Calculated properties

Task: estimate the r2SCAN result for LiPdCuAu (P4/nmm) (no spin).
Answer: E_form -0.31 eV atom⁻¹

Q: What does LDA give for CaEr6Ir2Po2 (Imm2) (compare: mixture) (remark: 4f levels left out)?
A: The calculated E_g (LDA) is 0.00 eV.

Q: What does PBE give for MoCrC2 (P-6m2, hexagonal)?
A: The calculated energy gap is 0.00 eV.

Q: What does r2SCAN+U give for CrV2O6 (Pc, monoclinic)?
A: The maximum local magnetic moment is 2.33 Bohr magnetons, the net magnetization is 0.52 T and the E(lowest non-FM order) − E(FM) is 1.1 meV per magnetic atom.